{"compound": "Ni at the coincidence interface of Ir(111) with Si-terminated 3C-SiC(111)", "system": "one solute atom per 0.77 nm², matched at 4:3 surface cells, rotated by 30°, SiC strained by 1.9% and 1.9%", "method": "DFT (PBEsol)", "remark": "not checked against measurements; an idealized interface, with no sites tried inside the SiC", "minimum segregation energy over all sites, relative to a substitutional site in bulk Ir (negative if bound) [eV]": -0.29}
{"compound": "Mo at the Ir(111)/TaN(0001) coincidence interface with Ta-terminated WC-type TaN", "system": "one solute atom per 1.02 nm², with TaN strained 2.7% and 2.7% to fit a 16:13 surface-cell match at 13.9° rotation", "method": "RPBE", "remark": "not checked against measurements; an idealized interface, with no sites tried inside the TaN", "minimum segregation energy over all sites, relative to a substitutional site in bulk Ir (negative if bound) [eV]": 0.13}
{"compound": "molybdenum at the coincidence-lattice interface of iridium (111) with the nitrogen-terminated (111) face of TiN", "system": "solute at the most stable interstitial site, one per 1.02 nm², 16:13 coincidence cell, 13.9° rotation, TiN strained by 0.8% and 0.8%", "method": "r2SCAN meta-GGA", "remark": "not checked against measurements; an idealized interface, with no sites tried inside the TiN", "E_seg relative to a substitutional site in bulk Ir (negative if bound) [eV]": -0.64}
{"compound": "magnesium at the Σ9 (221)[1-10] symmetric tilt grain boundary in fcc iridium", "system": "Ir substitutional site, 3.7 Å off the boundary plane, 1 solute/0.89 nm²", "method": "r2SCAN meta-GGA", "remark": "this method missed its lab check", "E_seg relative to a substitutional site in bulk Ir (negative if bound) [eV]": -0.24}